Calculated properties

silver orthoborate (Ag₃BO₃) (R3̄c, #167); r²SCAN; density 6.66 g/cm^3; E_compound − E_competing phases -2 meV atom⁻¹; cohesive energy 4.36 eV per atom
NRh₂Zr₄ (Fd3̄m, #227); r²SCAN; density 8.16 g/cm^3; E_compound − E_competing phases -4 meV atom⁻¹; cohesive energy 6.58 eV per atom; DOS(E_F) 0.88 per eV per atom
Sc₃Si₃V₂ (P6₃/mcm, #193); r²SCAN; density 4.00 g/cm^3; E_compound − E_competing phases 25 meV atom⁻¹; cohesive energy 5.15 eV per atom; DOS(E_F) 0.29 per eV per atom
SSb₂Sn₂Te₄ (P3̄m1, #164); r²SCAN; density 5.98 g/cm^3; E_compound − E_competing phases 31 meV atom⁻¹; cohesive energy 2.84 eV per atom
O₅PaV (C2/c, #15); r²SCAN; density 5.04 g/cm^3; E_compound − E_competing phases -15 meV atom⁻¹; cohesive energy 6.78 eV per atom
Ba₃InIr (P2₁/c, #14); r²SCAN; density 6.06 g/cm^3; E_compound − E_competing phases 56 meV atom⁻¹; cohesive energy 3.46 eV per atom; DOS(E_F) 0.81 per eV per atom
MoPt2Si3 (Pmc21); r²SCAN; density 10.73 g/cm^3; E_compound − E_competing phases -13 meV atom⁻¹; cohesive energy 5.81 eV per atom; DOS(E_F) 0.18 per eV per atom
NNb₅Si₃ (P6₃/mcm, #193); r²SCAN; density 7.14 g/cm^3; E_compound − E_competing phases 3 meV atom⁻¹; cohesive energy 6.52 eV per atom; DOS(E_F) 0.35 per eV per atom
Mo₅V₂W₅ (C2/m, #12); r²SCAN; density 13.55 g/cm^3; E_compound − E_competing phases 12 meV atom⁻¹; cohesive energy 6.51 eV per atom; DOS(E_F) 0.44 per eV per atom
Cu3PTe4 (I-42m); r2SCAN+rVV10; density 6.03 g/cm^3; E_compound − E_competing phases 59 meV atom⁻¹; cohesive energy 3.26 eV per atom; DOS(E_F) 0.12 per eV per atom
Ba₂CuRh (P6₃/mmc, #194); vdW-DF-cx; density 5.50 g/cm^3; E_compound − E_competing phases -38 meV atom⁻¹; DOS(E_F) 0.31 per eV per atom
FeN₃₂Zr₃₁ (Pm3̄m, #221); r²SCAN; density 7.20 g/cm^3; E_compound − E_competing phases 27 meV atom⁻¹; cohesive energy 7.10 eV per atom; DOS(E_F) 0.33 per eV per atom
Hf₅Sb₂V (I4/mcm, #140); r²SCAN; density 11.72 g/cm^3; E_compound − E_competing phases -10 meV atom⁻¹; cohesive energy 5.63 eV per atom; DOS(E_F) 0.78 per eV per atom
stishovite (SiO2) (P42/mnm); r²SCAN; density 4.27 g/cm^3; E_compound − E_competing phases 143 meV atom⁻¹; cohesive energy 6.33 eV per atom; vs measured: density = 4.3 g/cm³ (stishovite, approximate), cohesive energy = 1809.7 kJ/mol (stishovite, 298 K, enthalpy of atomisation from thermochemical data)
La16ZnNi7Ir8O48 (P-1); r2SCAN+U; density 8.34 g/cm^3; E_compound − E_competing phases 2 meV atom⁻¹
HgCN5H2 (P21/c); r2SCAN+rVV10; density 4.47 g/cm^3; E_compound − E_competing phases 256 meV atom⁻¹; cohesive energy 4.01 eV per atom